Formula; Symmetry; System; Theory; Result
YVO4 (yttrium orthovanadate); I4_1/amd, no. 141; -; G₀W₀@r²SCAN; calculated minimum direct gap minus fundamental gap from G0W0, excluding exciton binding 0.00 eV
CuFe3O5F; Pc, no. 7; -; r2SCAN; "D_calc 5.41 g cm⁻³; energy above the lowest-energy combination of other phases 41 meV atom⁻¹; cohesive energy of the solid 4.88 eV per atom"
calcium beryllium nitride CaBe2N2; I4/mcm, no. 140; -; HSE06; calculated minimum direct band gap 2.78 eV
Hf3As2Te2; R-3m, no. 166; -; r²SCAN+rVV10; "D_calc 9.03 g cm⁻³; energy above the lowest-energy combination of other phases 30 meV atom⁻¹; cohesive energy of the solid 5.52 eV per atom; D(EF) 0.30 per eV per atom"
LiLa2AsO6; C2/m, no. 12; -; HSE06; calculated minimum direct band gap 5.61 eV
cobalt oxide Co5O8; F-43m, no. 216; -; PBE; V/N 10.0 Å^3/atom
Cs2ReCl6 (cesium hexachlororhenate); Fm-3m, no. 225; -; r²SCAN+rVV10; calculated minimum direct band gap 1.99 eV
AcOCl (actinium oxychloride); P4/nmm, no. 129; -; r²SCAN+rVV10; "largest principal effective mass of holes 14.15 m0; hole DOS mass 12.65 m0; splitting between the top two valence bands at the VBM 0.40 eV; smallest separation ΔE_min to the next band for near-edge hole states 0.00 eV"
lead tin selenide PbSnSe2; Pmn2_1, no. 31; -; r²SCANh; V/N 29.1 Å^3/atom
potassium copper manganese oxide KCuMn2O6; C2/m, no. 12; gap: HSE06, wavelength: 589, thickness: 500; an independent-particle absorption spectrum (r²SCAN+U, shifted to HSE06's gap); "calculated optical absorption edge minus bandgap 0.15 eV; spread in the absorption edge across light polarizations 0.07 eV; α at λ = 589 nm 0.00 per μm; theoretical maximum solar cell efficiency for a film 500 nm thick 4.0 %; 589 nm refractive index 2.38; Δn at 589 nm 0.520"
BaGeTeO6; P-6c2; -; HSE06; calculated bandgap 5.00 eV
Hf2TaB2C2; Immm, no. 71; -; PBE; "D_calc 12.41 g cm⁻³; cohesive energy of the solid 7.35 eV per atom; D(EF) 0.36 per eV per atom"
lithium rhodium sulfide LiRhS2; P-3m1, no. 164; -; DD-r²SCANH with spin-orbit coupling; calculated bandgap 1.66 eV
RuV2O6; P21; -; r2SCAN; total magnetic moment per atom 0.00 Bohr magnetons per atom
Ba5I8Cl2; Immm, no. 71; -; PBE; "D_calc 3.55 g cm⁻³; energy above the lowest-energy combination of other phases 39 meV atom⁻¹; cohesive energy of the solid 3.48 eV per atom"
Ta3NbSiTe4; Pbam, no. 55; -; r²SCAN+rVV10; total magnetic moment per atom 0.00 Bohr magnetons per atom
lead palladium oxide PbPd2O6; P-31m, no. 162; substrate: GaN(0001); r²SCAN+rVV10; "in-plane strain for the best simple epitaxial match to (0001)-oriented GaN 0.7 %; strain ε of the best symmetry-retaining coincidence lattice with GaN(0001) 0.7 %; misfit strain for the best simple symmetry-preserving match to GaN(0001) 0.7 %; minimum matching area on GaN(0001) within 2% lattice mismatch 26 Å²"
zirconium cobalt mercury selenide Zr6CoHgSe; P-6, no. 174; -; r2SCAN; total magnetic moment per atom 0.00 Bohr magnetons per atom
SrRh6As4; I4/mmm; -; the RPA on formation and cohesion (on PBEsol's orbitals); atomisation energy per atom within the random phase approximation (RPA) 4.73 eV per atom
KThBe2As3; I4mm; -; PBE; formation energy from the elements -0.56 eV per atom
intermetallic HfZrPd2; Amm2, no. 38; -; r2SCAN; "D_calc 10.69 g cm⁻³; energy above the lowest-energy combination of other phases 0 meV atom⁻¹; cohesive energy of the solid 5.74 eV per atom; D(EF) 0.53 per eV per atom"
Na6Si2O6(O2); P1, no. 1; compare: mixture; LDA against the same mixture; formation energy with respect to competing phases (LDA) 73 meV atom⁻¹
wurtzite-stannite Ag2HgSnS4; -; -; r²SCAN+rVV10; total magnetic moment per atom 0.00 Bohr magnetons per atom
Re6Co6As; R-3m; -; r2SCAN; "D_calc 15.89 g cm⁻³; cohesive energy of the solid 5.78 eV per atom; D(EF) 0.797 per eV per atom"